Simulation summary

Calculations on Np$_5$Ge$_4$ (P6$_3$/mcm) with r²SCAN yield a total spin mag. moment incl. SO coupling of 20.61 μB per formula unit. Calculations on Mn4Fe2SnSi (P-4m2) with r²SCAN yield a total spin mag. moment incl. SO coupling of 0.27 μB per formula unit. With r²SCAN, we obtain for La$_5$Zn$_2$Sb (I4/mcm) a total spin mag. moment incl. SO coupling of 0.65 μB per formula unit. Calculations on Zr5Zn2Bi (I4/mcm) with r²SCAN yield a total spin mag. moment incl. SO coupling of 4.49 μB per formula unit. Calculations on ZrTaC (P3m1) with r²SCAN yield a total spin mag. moment incl. SO coupling of 0.57 μB per formula unit. Calculations on Y$_8$AuSb$_3$Te$_4$ (R$\bar{3}$m) with r²SCAN+rVV10 yield a total spin mag. moment incl. SO coupling of 0.88 μB per formula unit. Calculations on Sr$_3$ScSn$_2$O$_9$ (P$\bar{3}$m1) with r²SCAN yield a total spin mag. moment incl. SO coupling of 0.99 μB per formula unit. Calculations on HfTi$_3$Zn$_2$ (P4/mmm) with r²SCAN yield a total spin mag. moment incl. SO coupling of 0.56 μB per formula unit.